First-principles data

At the GGA-PBEsol level, the band of the antisymmetric N-C stretch of CH3 bonded to N (mixed with the rock of CH3 bonded to N; bend of OH bonded to Si; the lower in wavenumber of 2 such; one mode per cell) at the reacting site before the step O-Hf(C5H5)(NMe2)2* → O-HfH(C5H5)(NMe2)* + MeN=CH2 (earlier: HfCp(NMe2)3 binds at O-H and loses NMe2 as HNMe2) on α-cristobalite SiO2(101) slab bearing 4.9 single silanols (≡Si-OH) per square nanometer of surface (cell covering 1.6 square nanometres) shows a mean length of the stretching bonds of 1.463 Å. At the GGA-PBEsol level, the band of the antisymmetric Si-H stretch of SiH2 bonded to Ge and Si (mixed with the Si-H stretch of SiH2 bonded to Si; one mode per cell) at the reacting site after the step Si2H6(g) → Si2H5* + H* (at the two atoms of one dimer (bare Si and bare Ge)) on bare silicon (001) surface with a 2×1 reconstruction (cell covering 2.4 square nanometres) (remark: the product may have lower forms) shows a mean length of the stretching bonds of 1.499 Å. According to rev-vdW-DF2, the band of the antisymmetric N-H stretch of weakly hydrogen-bonded NH2 bonded to Si (one mode per cell) at the reacting site after the step N-MoCl4* + NH3 → N-MoCl3(NH2)* + HCl (earlier: MoCl5 binds at N-H and loses Cl as HCl; one surface proton had also moved) on β-Si3N4(0001) with 6.0 NH2 and 6.0 NH per nm² (1.5 nm² cell) (remark: the product may have lower forms) has a mean length of the stretching bonds of 1.022 Å.